Calculated properties

Compound & System & Method & Lowest Hirshfeld spin population on one carbonyl ligand & Highest Hirshfeld spin population on one carbonyl ligand \\
\hline
gaseous MoCp(CO)3 & name: tricarbonyl(cyclopentadienyl)molybdenum & ωB97X-D3(BJ) & 0.03 & 0.14 \\
gaseous IrMe(CO)2⁻ & doublet, anion of: dicarbonyl(methyl)iridium & ωB97X-D3(BJ) & 0.10 & 0.22 \\
gaseous RhBr(CO)2⁺ & doublet, cation of: bromodicarbonylrhodium & ωB97X-D3(BJ) & 0.00 & 0.02 \\
gaseous RhBr(CO)3⁻ & doublet, anion of: bromotricarbonylrhodium & ωB97X-D3(BJ) & 0.13 & 0.20 \\
gaseous Ru(C2H4)(CO)2⁺ & doublet, cation of: dicarbonyl(ethylene)ruthenium & ωB97X-D3(BJ) & 0.00 & 0.01 \\
gaseous RhF(CO)3⁻ & doublet, anion of: tricarbonylfluororhodium & ωB97X-D3(BJ) & 0.18 & 0.19 \\
gaseous Mo(cod)(CO)2⁻ & doublet, anion of: dicarbonyl(1,5-cyclooctadiene)molybdenum & ωB97X-D3(BJ) & 0.03 & 0.24 \\
gaseous MnCl(CO)4⁺ & sextet, cation of: tetracarbonylchloromanganese & ωB97X-D3(BJ) & 0.06 & 0.07 \\